Q: What does HSE06 give for BaZnF6 [R-3m]?
A: The computed energy band gap is 1.85 eV.

Q: What does HSE06 give for TlPdPaS3 [Cmcm, No. 63]?
A: The computed energy band gap is 1.27 eV.

Task: estimate the r²SCAN result for GdLuS3 [Cmcm, No. 63].
Answer: computed energy band gap 0.95 eV

Q: What does HSE06 give for Al19CrO30 [P1, No. 1]?
A: The computed energy band gap is 5.71 eV.

Task: estimate the r²SCAN result for Cs2TiO(P2O7) [Pnma, No. 62].
Answer: computed energy band gap 4.14 eV

Q: What does r²SCAN give for Hf3Ti2Bi4 [C2/m, No. 12]?
A: The computed energy band gap is 0.00 eV.

Q: What does r2SCAN+rVV10 give for BaRh [R-3m, No. 166]?
A: The computed energy band gap is 0.00 eV.

Q: What does HSE06 give for Ag2Co3(P2O7)2 [P-1, No. 2]?
A: The computed energy band gap is 3.61 eV.